Computed values

| Formula | Case | Theory | Remark | Adsorption energy (negative if bound) [eV] |
|---|---|---|---|---|
| GaEt3 adsorbed on bare α-Al2O3(0001) | molecularly adsorbed at 0.73 per nm² | ωB97M-V//r²SCAN+rVV10 | not checked against measurements; at best metastable, as a reacted form is lower in r2SCAN+rVV10 | -2.24 |
| SiCl4 adsorbed on Si(111), with one F on each top Si atom | coverage 0.87 per nm², intact | rev-vdW-DF2//r²SCAN+rVV10 | not checked against measurements; an idealized termination | -0.25 |